Computed values

C14H18O6 [P-1] by r2SCAN+rVV10 shifted to the HSE06 gap → refractive index at long wavelengths 1.68, electronic permittivity 2.83, refractive index at 589 nm 1.71, birefringence at long wavelengths 0.258, birefringence at 589 nm 0.284, Abbe number 31
KNpSnBr6 [P-31c] by r2SCAN+rVV10 shifted to the HSE06 gap → refractive index at long wavelengths 1.84, electronic permittivity 3.37, refractive index at 589 nm 1.88, birefringence at long wavelengths 0.025, birefringence at 589 nm 0.027, Abbe number 28
Cs2TaW3O12 [C2, #5] by r2SCAN+U shifted to the HSE06 gap → refractive index at long wavelengths 2.28, electronic permittivity 5.19, refractive index at 589 nm 2.47, birefringence at long wavelengths 0.145, birefringence at 589 nm 0.561, onset of direct absorption at 1 per μm 1.52 eV
LiCrMo2O8 [P-1, #2] by r2SCAN+U shifted to the HSE06 gap → refractive index at long wavelengths 2.06, electronic permittivity 4.26, refractive index at 589 nm 2.12, birefringence at long wavelengths 0.052, birefringence at 589 nm 0.055, Abbe number 24
RhRuTaO6 [P42nm, #102] by r2SCAN shifted to the HSE06 gap → refractive index at long wavelengths 3.05, electronic permittivity 9.32, refractive index at 589 nm 3.59, birefringence at long wavelengths 0.105, birefringence at 589 nm 1.016, onset of direct absorption at 1 per μm 1.86 eV
Ba2SiS4 [Ama2] by r2SCAN+rVV10 shifted to the HSE06 gap → refractive index at long wavelengths 2.12, electronic permittivity 4.48, refractive index at 589 nm 2.19, birefringence at long wavelengths 0.041, birefringence at 589 nm 0.045, Abbe number 22
BaTa2F12 [P1, #1] by r2SCAN shifted to the HSE06 gap → refractive index at long wavelengths 1.49, electronic permittivity 2.21, refractive index at 589 nm 1.50, birefringence at long wavelengths 0.032, birefringence at 589 nm 0.034, Abbe number 71
ZnBeTe2 [P3m1, #156] by r2SCAN shifted to the HSE06 gap + SOC → refractive index at long wavelengths 2.65, electronic permittivity 7.03, refractive index at 589 nm 2.84, birefringence at long wavelengths 0.064, birefringence at 589 nm 0.083, onset of direct absorption at 1 per μm 2.85 eV